First-principles data

Compound  Space group  System  Method  Remark  Result
amorphous In-Zn oxide (In:Zn = 5:1)  -  Zn atom (bonded to 5 O at 2.01 to 2.27 Å), defect-free, quenched sample 3  HSE06 on r2SCAN geometries  such values missed their lab check; a learned potential made the glass  zinc-67 quadrupolar coupling C_Q 12.7 MHz
c-Si  -  C–Sb defect pair ($\mathrm{C_{i}}$–$\mathrm{Sb_{Si}}$), overall spin moment 0 μB when the defect charge is +1, 1 μB when it is 0  HISS  this method missed its lab check  (+/0) charge transition level above the VBM 0.88 eV; (+/0) charge transition level below the CBM 0.54 eV
an O vacancy near the interface of SiO2 on Si0.75Ge0.25(001) strained to Si  -  5.7 Å into the amorphous SiO2 from interface 1, total charge 0, reaction: Si-Si + NH3 → Si-NH2 + H-Si  RPBE  one path at one site in one model; an end point may not be fully relaxed; may include a change elsewhere in the stack; not checked against measurements  forward barrier height 1.84 eV; reverse activation energy 2.06 eV; reaction energy ΔE$_r$ (E$_{FS}$ − E$_{IS}$) -0.22 eV
(0001) face of beta-Si$_3$N$_4$ carrying 6.0 NH$_2$ sites and 6.0 NH sites per nm²  -  band of the antisymmetric N-H stretch of weakly hydrogen-bonded NH2 bonded to Hf and Si (the higher in wavenumber of 2 such; one mode per cell) at the reacting site after the step N-H* + N-HfCl3* → (N)2HfCl2* + HCl (earlier: HfCl4 binds at N-H and loses Cl as HCl), cell area 1.5 nm²  PBEsol  another conformer than in r2SCAN+rVV10; the product may have lower forms  average length of the stretching bonds 1.025 angstrom
bare (0001)-oriented cobalt surface  -  ordered monolayer of the carboxylic acid C8H8O2 (R-COOH → RCOO* + ½ H2, R = benzyl), packing density 3.17 molecules/nm², 1 per supercell  rev-vdW-DF2  this kind of calculation missed its lab check; such tilts were far too large  θ$_{tilt}$ of the chains (vs surface normal) 73 degrees
4H-SiC  -  P–Mg defect pair ($\mathrm{P_{C}}$–$\mathrm{Mg_{Si}}$), 4H polytype, charge state +1, quasi-C3v point group  PBEsol at r2SCAN's lattice  the ground state's spin is unsure  ⟨d(Mg–C)⟩ (defect Mg, 3 neighbors, 96-site cell, 1 k-point) 2.068 angstrom
α-quartz SiO2(10-10) with 7.6 vicinal silanols per nm², after adsorbing 3.1 HF per nm²  -  reaction HF(g) → HF(surface, split or whole), 1.31 nm² surface cell  HSE06//r2SCAN+rVV10  not checked against measurements  mean energy of reaction for building up this coverage from zero -0.66 eV; mean differential reaction energy over the coverage step from 1.5 per nm² to this coverage -0.74 eV
a-In–Ga–Zn–O with cation ratio In:Ga:Zn = 1:1:4  -  O atom (bonded to 1 Ga and 2 Zn; 3.42 Å from the defect) at an O vacancy (charge +2; the missing O was bonded to 1 In, 1 Ga and 2 Zn; nearest metals Zn at 2.1 Å, Zn at 2.3 Å, Ga at 2.3 Å, In at 2.6 Å and Ga at 2.9 Å)  r2SCAN  not checked against measurements; a learned potential made the glass; without the cell's charged background, about 0.2 eV higher per unit of positive charge; with the core hole its sign may differ  initial-state O 1s core-level shift (CLS) from the mean O binding energy in the defect-free film 0.23 eV; initial-state ΔBE(O 1s) vs. the same atom without the defect 0.12 eV
clean monoclinic HfO$_2$(001) slab  -  B atom (bonded to 4 H and B; 1.8 Å above the adsorbate-free surface's top heavy atom) of intact adsorbed B2H6, adsorbate coverage of 0.95 per nm²  PBEsol ΔSCF on r2SCAN+rVV10 geometries  not checked against measurements; the surface is metastable, as it has a lower form; at best metastable, as a reacted form is lower; a bond of the surface opens  B 1s core-level shift with respect to B bound to 4 H and another B in gaseous B$_2$H$_6$ -0.59 eV
alpha-Al$_2$O$_3$  R-3c  Ge–C defect pair ($\mathrm{Ge_{Al}}$–$\mathrm{C_{Al}}$), charge -1, spin 1/2, about C3 symmetry, nucleus: C with 3 O at 1.41 Å and 1 Ge at 1.91 Å, part of the defect, 1.91 Å from the atom with the most spin  HSE06  this charge is never the stable one  principal ¹³C hyperfine coupling constant of smallest magnitude 22.4 MHz; A(¹³C) principal value (second largest in magnitude) 22.4 MHz; largest-magnitude principal value of the ¹³C hyperfine tensor 33.8 MHz; core spin-polarisation contribution to the ¹³C Fermi contact term -3.21 MHz
H* on Al-terminated Al$_3$Ta(110) pre-covered with 21.5 H nm⁻²  -  surface cell area 1.4 nm²  RPBE//rev-vdW-DF2  the same calculation in rev-vdW-DF2 missed its lab check on clean surfaces; the layer rearranges into a higher form than its reference, and a lower one may exist; the layer is metastable  formation energy w.r.t. H$_2$ gas 0.41 eV; adsorption energy relative to that on the clean surface (positive = destabilized) 0.27 eV
wurtzite AlN  P6$_3$mc  Zr–Ge defect pair ($\mathrm{Zr_{Al}}$–$\mathrm{Ge_{Al}}$), charge -1, spin 1/2, about Cs symmetry, nucleus: Zr with 4 N at 2.01 to 2.28 Å and 1 Ge at 2.60 Å, part of the defect and with the most spin  r2SCAN on HSE06 geometries  -  net spin within the atom's Voronoi cell 0.470 electrons
CaMgSi$_2$O$_6$ in the amorphous state  -  reaction Si-O + HF → Si-F + H-O of one molecule with one Si-O bond, at the saddle point for breaking a typical 1.65 Å bond between the Si under attack (4 O neighbors) and the leaving O (2 Si neighbors, bond angle 121°)  r2SCAN+rVV10  a learned potential made the glass; other bonds change too  leaving-group distance d(Si–O_lg) at the attacked Si 1.83 angstrom; Si–F_mol distance at the attacked Si 2.02 angstrom; distance between the F of the molecule and the transferred H 1.68 angstrom; distance of the transferred hydrogen atom from the leaving oxygen atom 0.98 angstrom
the aqueous cleavage of the Si-O bond of Si(OH)3-OSiH3 (a cluster model of SiO2) by H3PO4  -  1 further explicit water, etchant at 1 mol/L, associative path  PBE0-D3(BJ)/SMD//B3LYP-D4  this method missed its lab check  relative Gibbs energy of the pre-reactive complex (25 °C, separated reactants as zero) 8.0 kJ/mol; ΔG‡(TS1) vs. separated reactants (Si–O formation, 25 °C) 43.3 kJ/mol; Gibbs free energy of the first intermediate (adduct) relative to the separated reactants at 25 °C 39.2 kJ/mol; TS2 free energy referenced to the free reactants (H-transfer step, T = 25 °C) 71.1 kJ/mol; ΔG of the second intermediate vs. separated reactants (adduct, 25 °C) 57.4 kJ/mol; Gibbs energy ΔG of the Si–O bond-breaking transition state TS3 at 25 °C referenced to infinitely separated reactants 63.8 kJ/mol
gaseous InMe(OMe)  -  name: methoxo(methyl)indium  binary-encounter-Bethe (BEB) theory on G0W0 levels//ωB97X-D3(BJ)  not checked against measurements  electron impact energy at maximum σ$_{ion}$ 76 eV
gaseous PbI4  -  name: lead tetraiodide  binary-encounter-Bethe (BEB) theory on G0W0 levels//ωB97X-D3(BJ)  not checked against measurements; too low, as an outer core shell is left out  electron-impact ionization rate constant (Maxwellian EEDF, T$_e$ = 2 eV) 1.4e-15 m³/s; electron-impact ionization rate constant (Maxwellian EEDF, T$_e$ = 3 eV) 1e-14 m³/s; electron-impact ionization rate constant (Maxwellian EEDF, T$_e$ = 5 eV) 5.7e-14 m³/s; electron-impact ionization rate constant (Maxwellian EEDF, T$_e$ = 10 eV) 2.4e-13 m³/s